DFT results

Within r²SCAN+rVV10 with HSE06 band edges, a film of FeAl3Si2 (001) [Pbcn] on Sr2ZnN2 (001) [I4/mmm] (remark: this method failed a lab check: a barrier's change between two metals on one substrate) is found to have a barrier height ΦBn of 0.22 eV and a barrier height ΦBp of 1.40 eV.
Within r2SCAN, Ni in place of Mo at the interface of MoSi2(110) on Si(001) (1.12×10¹⁴ per cm²) (remark: another sort of site lies lower; an idealized interface; this method failed its lab check) is found to have an n-type Schottky barrier ΦBn of 0.69 eV and a p-type Schottky barrier height of 0.09 eV.
the AuPb3/3C-SiC (110) metal-semiconductor junction was studied in r2SCAN, where its γ_int equals 2.26 J/m^2.
Within r²SCAN+rVV10 with HSE06 band edges, P-3m1 HfSe2(0001) on P63/mmc BN(0001) is found to have a ΔEv (film relative to the substrate) of 0.95 eV and a ΔEc (film relative to the substrate) of -3.57 eV.
Within r2SCAN, the HfH2/α-Ga2O3 (0001) metal-semiconductor junction is found to have a γ_int of -4.09 J/m^2.
Within r²SCAN+rVV10, the CdS (110) [F-43m]/AlWO4 (20-1) [C2/m] interface is found to have a W_sep of 0.35 J/m^2, a minimum distance across the interface d_min of 2.37 angstrom and an interface dipole (ID) of 0.31 eV.
Within r2SCAN, a 4H-SiC channel with an a-Zn0.6Ti0.4O1.02N0.25 dielectric (remark: a learned potential made the glass) is found to have a density ρ of the insulating film of 4.564 g/cm^3 and an electronic contribution to the insulator's dielectric constant of 4.824.
Within r²SCAN+rVV10 with HSE06 band edges, the GaP (110) [F-43m]/SiGe (110) [F-43m] heterointerface, lattice match 2 (remark: this method missed its lab check) is found to have a ΔEv (film relative to the substrate) of -0.80 eV and a ΔEc (film relative to the substrate) of 0.40 eV.